DFT results

cubic rocksalt (B1) Ga0.75Sc0.25N with 12.5% lutetium substitution on the cation sublattice, stress-free, one quasi-random Ga30Sc12Lu6N48 cell / r2SCAN+rVV10 / ECN of Ga: 5.8 / mean interatomic distance from Ga to its bonded neighbors: 2.142 Å / ECN of Sc: 5.9 / mean interatomic distance from Sc to its bonded neighbors: 2.207 Å / ECN of Lu: 5.9 / mean interatomic distance from Lu to its bonded neighbors: 2.257 Å
fluorinated (10-10)-oriented wurtzite ZnO, fluorine areal density 11.9×10¹⁴ cm⁻², reaction Zn* + NMe3(g) → Zn(NMe3)* at a top Zn atom (originally bonded to 4 F and 1 O), 1.34 nm² cell / r2SCAN+rVV10 (remark: not checked against measurements; a state may be metastable; the surface is metastable, as it has a lower form) / ΔE_uptake of the ligand: -1.26 eV